| crystal | symmetry | system | theory | remark | result |
|---|---|---|---|---|---|
| ZrCo$_{2}$Ge$_{2}$ | No. 139 | biaxially strained by +0.8% in the (110) plane | PBEsol | without LO-TO splitting | top optical phonon 334 cm⁻¹ |
| RhNaS$_{2}$ | No. 164 | uniaxial strain ∥ [11$\bar{2}$0]: -1% | TASK | - | computed smallest direct gap 1.626 eV |
| Ba$_{4}$AsSe$_{2}$Br | No. 10 | at the lattice parameters of Ba$_{4}$AsSe$_{2}$Cl | HSE06 | - | lowest optical phonon at the zone centre (negative if imaginary) 50.25 cm⁻¹ |
| AuRu$_{2}$Hf$_{3}$ | No. 123 | at the lattice parameters of Hf$_{3}$Ru$_{2}$Cu | r2SCAN | - | mean distance to the nearest neighbour 2.776 Å; mean distance from the Au site to its 8 nearest neighbours 2.870 Å |